Within r²SCAN+rVV10, triclinic NiO₁₂S₂ [P1̄] is found to have a nearest-neighbour spacing d(O–O) of 1.20 Å, a NN S–O separation of 1.42 Å and a NN Ni–O separation of 1.88 Å.
tetragonal BaCu₂LaO₅ [P4/mmm] was studied in r2SCAN, where its NN Cu–O separation equals 1.98 Å, its NN La–O separation equals 2.51 Å and its NN Ba–O separation equals 2.78 Å.
triclinic C₃₆H₁₆N₄O₂ [P1̄] was studied in r²SCAN+rVV10, where its NN C–H separation equals 1.08 Å, its NN C–O separation equals 1.22 Å, its NN C–N separation equals 1.31 Å and its nearest-neighbour spacing d(C–C) equals 1.38 Å.
cubic AsBrCs₆O₅ [F4̄3m] was studied in r²SCAN+rVV10, where its NN As–O separation equals 1.70 Å, its NN Cs–O separation equals 2.80 Å and its NN Cs–Br separation equals 4.10 Å.
monoclinic O₂Se [Cc] was studied in r²SCAN+rVV10, where its NN Se–O separation equals 1.61 Å.
Within r2SCAN, Ti2Ni-type Hf₂Pt is found to have a NN Hf–Pt separation of 2.71 Å.
rhombohedral ordered SnTe₀.₅Se₀.₅ [R3̄m] was studied in r²SCAN+rVV10, where its NN Sn–Se separation equals 3.01 Å and its NN Sn–Te separation equals 3.15 Å.
monoclinic AsBa₂BiGa [P2₁/m] was studied in r²SCAN+rVV10, where its NN Ga–As separation equals 2.37 Å, its NN Ga–Bi separation equals 2.81 Å and its NN Ba–As separation equals 3.12 Å.
orthorhombic Fr₂Pd₃S₄ [Fmmm] was studied in r²SCAN+rVV10, where its NN Pd–S separation equals 2.36 Å and its NN Fr–S separation equals 3.64 Å.
Within r²SCAN+rVV10, monoclinic InNa₃Sb₂ [P2₁/c] is found to have a NN In–Sb separation of 2.86 Å and a NN Na–Sb separation of 3.04 Å.
rhombohedral CaMg₂O₆Te [R3] was studied in r2SCAN, where its NN Te–O separation equals 1.94 Å, its NN Mg–O separation equals 2.00 Å and its NN Ca–O separation equals 2.23 Å.
monoclinic K₃Se₆U₂Y [C2/m] was studied in r²SCAN+rVV10, where its NN Y–Se separation equals 2.90 Å, its NN U–Se separation equals 2.96 Å and its NN K–Se separation equals 3.27 Å.